V2TiSrO8 (space group P-3m1) was studied in PET-MAD-S 1.6 (machine-learned potential), where its VRH shear modulus G equals 33.58 GPa, its Young's modulus (Voigt–Reuss–Hill average) equals 87.95 GPa, its C11 equals 152.5 GPa, its C12 equals 76.23 GPa, its C13 equals 39.79 GPa and its C33 equals 103.2 GPa.
Within PET-MAD-S 1.6 (machine-learned potential), InKSi (space group P-6m2) is found to have a VRH shear modulus G of 22.62 GPa, a Young's modulus (Voigt–Reuss–Hill average) of 55.39 GPa, a C11 of 95.83 GPa, a C12 of 32.02 GPa, a C13 of 2.24 GPa and a C33 of 56.91 GPa.
AgNi4Zn5 (space group P4/mmm) was studied in MACE-MPA-0 (machine-learned potential), where its VRH shear modulus G equals 32.71 GPa, its Young's modulus (Voigt–Reuss–Hill average) equals 89.94 GPa, its C11 equals 167.8 GPa, its C12 equals 80.35 GPa, its C13 equals 117.2 GPa and its C33 equals 120.1 GPa.
antiperovskite Ba3SnO (space group Pm-3m) was studied in DFT (PBEsol), where its VRH shear modulus G equals 27.52 GPa, its Young's modulus (Voigt–Reuss–Hill average) equals 67.53 GPa, its C11 equals 76.72 GPa, its C12 equals 23.48 GPa, its C44 equals 28.14 GPa and its Poisson's ratio (Voigt–Reuss–Hill average) equals 0.227.
AlScIn2N4 (space group C2/m) was studied in PET-OMat-S+D3(BJ) (machine-learned potential), where its VRH shear modulus G equals 113.2 GPa, its Young's modulus (Voigt–Reuss–Hill average) equals 284.8 GPa, its Poisson's ratio (Voigt–Reuss–Hill average) equals 0.258, its longitudinal acoustic velocity (polycrystalline average) equals 7.248 km/s, its polycrystalline transverse sound velocity equals 4.139 km/s and its Debye temperature from elastic constants equals 611.4 K.
Au2TaTi5 (space group P-4m2) was studied in PET-OMat-S (machine-learned potential), where its VRH shear modulus G equals 77.47 GPa, its Young's modulus (Voigt–Reuss–Hill average) equals 197.7 GPa, its C11 equals 280.4 GPa, its C12 equals 82.44 GPa, its C13 equals 75.90 GPa and its C33 equals 292.5 GPa.
Zr2MgAl (space group Pmmm) was studied in SevenNet-0 (machine-learned potential) (remark: doubtful: it relaxed to a cell whose proportions differ from the given one's by over 8%), where its VRH shear modulus G equals 23.34 GPa, its Young's modulus (Voigt–Reuss–Hill average) equals 63.76 GPa, its Poisson's ratio (Voigt–Reuss–Hill average) equals 0.366, its longitudinal acoustic velocity (polycrystalline average) equals 4.854 km/s, its polycrystalline transverse sound velocity equals 2.232 km/s and its Debye temperature from elastic constants equals 272.7 K.
Within PET-OMat-S (machine-learned potential), CuNiMg2 (space group Fm-3m) is found to have a VRH shear modulus G of 33.84 GPa, a Young's modulus (Voigt–Reuss–Hill average) of 89.02 GPa, a C11 of 97.70 GPa, a C12 of 71.65 GPa, a C44 of 62.73 GPa and a Poisson's ratio (Voigt–Reuss–Hill average) of 0.315.